DFT results

- Al<sub>2</sub>O<sub>3</sub>/4H-SiC(0001) interface, Al atom (bonded to 1 O at 1.82 Å, 1 C at 2.04 Å and 2 Al at 2.49 to 2.52 Å; 1.2 Å from the defect's centre; 1.2 Å into the amorphous Al2O3 from the interface at the C face (000-1) of 4H-SiC) at an O vacancy (charge -2; 1.8 Å into the amorphous Al2O3 from the interface at the C face (000-1) of 4H-SiC) in a stack: HSE06 (remark: one small model of the interface) ground-state Al partial charge from intrinsic atomic orbitals 0.28 e
- amorphous HfO2 on amorphous Al2O3, Al atom (bonded to 5 O at 1.71 to 2.08 Å; 3.2 Å from the defect's centre; 0.8 Å into the amorphous Al2O3 from the interface) at an O vacancy (charge +2; 0.1 Å into the amorphous Al2O3 from the interface) in a stack: HSE06 (remark: one small model of the interface; includes a wider rearrangement of the stack; atoms move off their sites; a lower structure may be missing) ground-state Al partial charge from intrinsic atomic orbitals 1.27 e
- Al<sub>0.25</sub>Ga<sub>0.75</sub>N(0001) with an overlayer of Al<sub>2</sub>O<sub>3</sub>, Al atom (bonded to 3 N at 1.87 to 1.88 Å and 1 S at 2.25 Å; bonded to the added S; 1.7 Å into the Al0.25Ga0.75N from the interface at the N face (000-1) of Al0.25Ga0.75N) at an N dangling bond (backed by three Al) with S in place of the N (charge 0; 0.7 Å into the Al0.25Ga0.75N from the interface at the N face (000-1) of Al0.25Ga0.75N) in a stack: HSE06 (remark: one small model of the interface; the glass has partly ordered) ground-state Al partial charge from intrinsic atomic orbitals 0.96 e